Simulation summary

BiCa2CrO6 (Cmc21) by r²SCAN+rVV10 => average volume per atom 14.3 Å³ per atom
Al3NiSi2Tm3 (P-62m) by r²SCAN+rVV10 (remark: 4f moments left out) => magnetization M 0.00 μ_B/atom
Ba4Ir2O9 (P-62m), neutral O-site vacancy (V(O)), μ_O at the O-rich limit by r²SCAN => formation energy E_f 2.32 eV
BiSe2Y4 (Cmcm) by r²SCAN => magnetization M 0.00 μ_B/atom
Ba3O8V2 (R-3m) by r²SCAN (remark: without LO-TO splitting) => highest-frequency Γ mode without LO–TO splitting 872 cm-1
Ca4MnO6 (R-3c) by r²SCAN => ΔH_f -2.95 eV per atom
Ga4Ta11(10-1) surface (P2/m) by r²SCAN (remark: on the Ta3Ga side of (10−1), next to Ta) => r2SCAN dissociative adsorption energy of H2 (adjacent fragments) -1.84 eV
Mg3MoO6 (R3) by r²SCAN+U => ΔH_f -2.62 eV per atom
Ga2TeS5 (P1) by r²SCAN+rVV10, without spin-orbit coupling, averaged at 300 K, over all directions => average hole effective mass 1.92 m₀
β-GaSe (P63/mmc) by DD-r²SCANH with spin-orbit coupling => DD-r2SCANH minimum direct gap minus fundamental gap 0.00 eV
columbite-type MgO6V2 by SCAN => ΔH_f -2.70 eV per atom [experimental value: MgO6V2 (C2/m): formation enthalpy = -526.19 kcal/mol (298 K)]
TiV6W5 (Immm) by r²SCAN => ΔH_f -0.05 eV per atom
Bi2MgS4 (R-3m), (0001) surface by r²SCAN+rVV10 => valence band maximum below the vacuum level 6.45 eV
Ge2Ti3 (P4/mbm), non-spin-polarized by r²SCAN => average volume per atom 16.0 Å³ per atom
W5Si3-type Si3V5(100) surface by r²SCAN => E_surf 2.75 J m-2
fcc Pd by GGA-PBEsol => ΔH_f 0.00 eV per atom
SrIn2O4 (Pnma), Ru on In's site by the study of a defect (r²SCAN, against HSE06's band edges) => defect formation energy (DFE) with E_F at the center of the band gap, under defect-favoring growth conditions -0.11 eV
Ba15MgO4F24 (Cm) by PBE0 => calculated E_g 5.72 eV
Ge2NiPr(001) surface (Cmcm), non-spin-polarized by r²SCAN => E_surf 1.12 J m-2
AgHf5Sn3 (P63/mcm) by r²SCAN+rVV10 => magnetization M 0.00 μ_B/atom
In7Te10 (R32) by DD-RSH-CAM with spin-orbit coupling => calculated E_g 1.81 eV
monoclinic Dy2O3 (C2/m), Ni interstitial defect (Ni(i)) by the study of a defect (r²SCAN, against HSE06's band edges) => defect formation energy (DFE) with E_F at the center of the band gap, under defect-favoring growth conditions 2.22 eV, energy to form the interstitial from its elemental reservoir at a mid-gap Fermi level 2.22 eV
NaPtCu (P4/nmm) by r²SCAN+rVV10 => bulk modulus B_0 49 GPa
Ga8P8PoSe31 (P1) by optB86b-vdW => magnetization M 0.00 μ_B/atom